Computed values

Q: What does rev-vdW-DF2 give for the cyclic adsorbate cyclo[CH(O)CHCHCHCHCH] on a Ru(101̄1) slab?
A: The shortest bond from adsorbate O to surface Ru is 2.09 Å, the shortest bond from adsorbate C to surface Ru is 2.13 Å, the O-C bond length within the adsorbate is 1.46 Å and the longest C-C bond length within the adsorbate is 1.51 Å.

Q: What does r2SCAN on r2SCAN+rVV10 geometries give for a surface Ni atom (bonded to 4 Si, and to C of the adsorbate; 0.1 Å above the adsorbate-free surface's top heavy atom) beside reacted hexafluorobutadiene (split into C4F5 (on Ni and Si) and F (on Si)) on clean NiSi(010) (Pnma setting, b the shortest axis) (θ = 0.89 nm⁻²) (remark: the thin slab distorts; the surface is metastable, as it has a lower form; other products may be lower)?
A: The Bader charge of Ni (ground state) is -0.29 e and the Bader charge of Ni (with the core hole, counting its charge) is 0.01 e.

Task: estimate the DFT-r2SCAN result for Ti_Ni at the Σ5 (310)[001] STGB of CsCl-type NiAl (1 solute atom per 0.78 nm²) (remark: not checked against measurements).
Answer: segregation energy from a substitutional site in bulk NiAl (negative if bound) (most stable site) -1.66 eV

Task: estimate the DFT-r2SCAN result for indium-doped wurtzite AlN (33.3% of cation sites) ((0001) film, 0% biaxial strain, one Al₃₂In₁₆N₄₈ SQS) (remark: not checked against measurements).
Answer: longitudinal sound speed along c at open circuit 8.45 km/s

Task: estimate the LAK on r2SCAN geometries result for an O atom (bonded to 2 Ga and 1 Zn; 2.65 Å from the defect) at an O vacancy (charge +2; the missing O was bonded to 1 Ga and 2 Zn; nearest metals Ga at 1.8 Å, Zn at 2.1 Å, Zn at 2.2 Å, Ga at 3.2 Å and Zn at 3.5 Å) in a-GaZnO (Ga:Zn = 1:1) (remark: such values missed their lab check; a learned potential made the glass).
Answer: quadrupole coupling C_Q of ¹⁷O 4.80 MHz

Q: What does B2GP-PLYP-D3(BJ)//ωB97X-D3(BJ) give for the gas-phase dissociative ionization e⁻ + AlMe2(dmp) → AlMe2 + dmp⁺ (rearranged) + 2 e⁻ (dmp: 3-dimethylaminopropyl) (remark: not checked against measurements)?
A: The thermochemical threshold energy at 0 K is 9.26 eV.

Q: What does HSE06 on r2SCAN geometries give for an O atom (bonded to 2 In and 2 Ga; 3.22 Å from the defect) at interstitial H (charge -1; as a hydroxyl; nearest metals Ga at 2.4 Å, In at 2.5 Å, Ga at 2.8 Å, Ga at 2.9 Å and In at 3.0 Å) in non-crystalline In–Ga–Zn oxide with [In]:[Ga]:[Zn] = 1:2:1 (remark: such values missed their lab check; a learned potential made the glass; it may ionize in a larger cell; metals trap two of the electrons, and in HSE06 such forms are almost never as stable as charge +1; includes a lasting rearrangement of the glass)?
A: The quadrupole coupling C_Q of ¹⁷O is -2.38 MHz.

Q: What does harmonic transition-state theory on optB88-vdW//rev-vdW-DF2 give for the reaction SiH3SiHSiH3* → SiH3SiH* + SiH3* on Si/Ti-terminated C54-TiSi2(131) (axes a < b < c) (remark: the same calculation in rev-vdW-DF2 missed its lab check on barriers; the saddle has no imaginary mode on a rigid slab; the barrier may be too low, as DFT didn't follow the whole path)?
A: The log10 of the forward rate constant in s⁻¹ (200 °C) is 12.1, the log10 of the forward rate constant in s⁻¹ (300 °C) is 12.2 and the log10 of the forward rate constant in s⁻¹ (400 °C) is 12.3.

Task: estimate the RPBE//rev-vdW-DF2 result for the SiH₃N(CH₃)₂* → N(CH₃)₂* + SiH₃* step on the Si-terminated PtSi(011) surface, indexed with b < a < c.
Answer: activation barrier from the adsorbed reactant 0.53 eV and energy of the transition state relative to the gas-phase reactant 0.22 eV

Task: estimate the DFT-r2SCAN result for an aluminum dopant on an yttrium site in bixbyite yttrium sesquioxide (charge 0, on the Y site with 6 O at 2.25 to 2.33 Å, atom: O with 3 Y at 2.15 to 2.18 Å, 2.8 Å from the defect).
Answer: Bader charge of O (ground state) -1.44 e and change in the Bader charge of O (from the perfect crystal) 0.03 e

Task: estimate the HSE06 on r2SCAN geometries result for heavily indium-doped 3C-SiC (F-43m, doping concentration 1.5×10²¹ cm⁻³, 3.12% C-site substitution) (non-SOC calculation, ordered array of neutral impurities, host at its undoped r2SCAN lattice constants) (remark: not checked against measurements).
Answer: calculated mean energy of the lowest majority-spin In p level in the gap (above the valence band edge) 1.23 eV, calculated bottom of the lowest majority-spin In p level in the gap (above the valence band edge) 1.23 eV, calculated top of the lowest majority-spin In p level in the gap (above the valence band edge) 1.23 eV, filling of the lowest majority-spin In p level in the gap 100 % and share on In of the lowest majority-spin In p level in the gap 32 %

Task: estimate the B2GP-PLYP-D3(BJ)//ωB97X-D3(BJ) result for the electron-attachment-induced fragmentation of vapor-phase Si(CF₃)Cl₃ into Si(CF₃)Cl₂⁻ and neutral Cl (remark: not checked against measurements).
Answer: thermochemical threshold energy at 0 K 1.68 eV

Q: What does DFT-r2SCAN give for interstitial H in diamond cubic Si (Fd-3m) (in the lowest form on its migration path) (remark: this method missed its lab check)?
A: The relaxation volume (charge +1, Fermi level at the valence band top) is 9.3 Å³ and the relaxation volume (charge +1, Fermi level at the conduction band bottom) is 6.5 Å³.

Task: estimate the RPBE//r2SCAN+rVV10 result for the reaction In(Me2amd)3* → In vacancy + In(Me2amd)3(g) (Me2amd = N,N'-dimethylacetamidinate) at a top In atom (originally bonded to 3 O and 3 F) on surface-fluorinated bixbyite In₂O₃(111) (F coverage: 3.4 atoms/nm²) (lateral cell area of 1.78 nm²) (remark: not checked against measurements; a state may be metastable).
Answer: desorption energy of the etch product -1.17 eV

Q: What does DFT-HSE06 give for an oxygen vacancy adjacent to a germanium dopant on an aluminum site in α-aluminum(III) oxide (charge-state-specific ground-state geometry) (remark: not checked against measurements)?
A: The transition level above valence band (0/-1) is 6.02 eV, the pressure coefficient of the transition level's height above the valence band (0/-1) is 24 meV/GPa and the pressure coefficient of the transition level's depth below the conduction band (0/-1) is 27 meV/GPa.

Task: estimate the DFT-r2SCAN result for Y,Nb-codoped polar orthorhombic ZrO₂ (Pca2₁) with 6.25% Y and 6.25% Nb on the cation sites ((001) film with ε_xx = ε_yy = -2% in the film plane, one Zr₂₈Y₂Nb₂O₆₄ SQS supercell, all polar units switched together via the tetragonal phase) (remark: not checked against measurements).
Answer: switching barrier 35.2 meV per formula unit, energy of the reversed state relative to the start, with the dopants left in place -3.5 meV per formula unit and spontaneous polarization (half the charge switched along c) 58.3 μC/cm²

Q: What does DFT-PBEsol give for an interstitial oxygen atom in Ni₂Si (dinickel silicide) (Pnma, No. 62) (remark: not checked against measurements)?
A: The formation energy relative to that of O's most stable site (extreme Ni-rich limit, where a native defect costs no energy) is 0.00 eV, the formation energy relative to that of O's most stable site (extreme Si-rich limit, where a native defect costs no energy) is 0.87 eV and the formation energy relative to that of O's most stable site (chemical potentials midway between their two extremes) is 0.33 eV.

Task: estimate the DFT-HSE06 result for a Si atom (bonded to 1 O at 1.65 Å and 2 Si at 2.33 Å; 0.0 Å from the defect's centre; 0.6 Å into the Si from the Si/SiO2 interface at the channel's upper face) at a Si dangling bond (backed by two Si and one O) (charge 0; spin moment 1 μB; 0.6 Å into the Si from the Si/SiO2 interface at the channel's upper face) in a stack of Al-doped HfO₂/SiO₂/Si(001) (remark: one small model of the interface).
Answer: intrinsic-atomic-orbital (IAO) charge of Si (ground state) 0.55 e

Q: What does transition-state theory on ωB97M-V//r2SCAN+rVV10 give for the reaction Hf(NMe2)4 → HfC8H24N4(H)* (in which the surface's O-H bond parts, with what it took from the surface in brackets; Hf(NMe2)4 = tetrakis(dimethylamido)hafnium) at a full inhibitor layer of trichloro(propyl)silane (bound by Si(nPr)Cl3 + H* → SiC3H7Cl2* + HCl; 2.5 per nm²) on amorphous HfO₂ surface with an OH density of 6.7 nm⁻² (1.19 nm² supercell, gas pressure 10 Pa) (remark: not checked against measurements; one patch of a glass that a learned potential made; the product can fall back, so it assumes a further step that takes 1 s; with estimated vibrations)?
A: The log10 of the net rate per site in s⁻¹, ignoring competing reactions (150 °C) is -13.9, the log10 of the net rate per site in s⁻¹, ignoring competing reactions (250 °C) is -15.2 and the log10 of the net rate per site in s⁻¹, ignoring competing reactions (350 °C) is -16.1.

Task: estimate the r2SCAN-D4//ωB97X-D3(BJ) result for the gas-phase dissociative ionization e⁻ + MoO2Cl(OtBu) → MoO2Cl⁺ + OtBu + 2 e⁻ (remark: not checked against measurements).
Answer: thermochemical threshold energy at 0 K 13.61 eV

Task: estimate the DFT-r2SCAN result for C5 Y4 (Pbam, No. 55) (r²SCAN geometry, c < a < b setting).
Answer: ballistic conductance per area (across the (001) plane) 0.395 ×10¹⁵ S/m², ballistic conductance per area (across the (100) plane) 0.292 ×10¹⁵ S/m², ballistic conductance per area (across the (010) plane) 0.311 ×10¹⁵ S/m², ballistic conductance per area (across the (110) plane) 0.313 ×10¹⁵ S/m², ballistic conductance per area (across the (101) plane) 0.392 ×10¹⁵ S/m² and ballistic conductance per area (across the (011) plane) 0.398 ×10¹⁵ S/m²

Q: What does rev-vdW-DF2 give for the reaction SiClF3* → SiF3* + Cl* on Si-terminated CoSi2(111)?
A: The Si-Cl distance in the transition state (breaking bond) is 2.19 Å, the magnitude of the transition state's imaginary frequency (rigid slab) is 125 cm-1, the net Bader charge on the adsorbate in the transition state is -0.20 e and the zero-point correction to the forward barrier is -0.03 eV.

Task: estimate the scalar-relativistic r2SCAN result for the Ni–Zn pair (neutral atoms, isolated) (lowest-energy state found, classical scattering from the repulsive branch, Ni incident on Zn at rest, as a function of laboratory energy) (remark: not checked against measurements).
Answer: nuclear stopping cross section (at 190 eV) 329 eV Å², nuclear stopping cross section (at 569 eV) 619 eV Å², nuclear stopping cross section (at 1898 eV) 1080 eV Å² and nuclear stopping cross section (at 5693 eV) 1670 eV Å²

Q: What does DFT-r2SCAN give for an In atom (neighbours O at 2.09, 2.10, 2.11, 2.12 and 2.15 Å; nearest metal Zn at 2.97 Å; 4.78 Å from the defect) at an O vacancy (charge +1; the missing O was bonded to 1 In and 2 Zn; nearest metals In at 1.9 Å, Zn at 2.4 Å, Zn at 2.7 Å, Ga at 3.2 Å and Ga at 3.4 Å) in a-InGaZnO₄ at a low density of 4.75 g/cm³ (remark: a learned potential made the glass; this form is never the stable one in HSE06)?
A: The net s spin on the atom (in its PAW sphere) is 0.006 electrons, the net p spin on the atom (in its PAW sphere) is 0.000 electrons and the net d spin on the atom (in its PAW sphere) is 0.000 electrons.